DFT results

Calculations on AlGa3As4 in Pm-3m with PBE (remark: doubtful: it includes the strain energy of another functional's geometry) yield an energy of mixing from AlAs and GaAs in the Fm-3m structure of 4.659 meV/atom.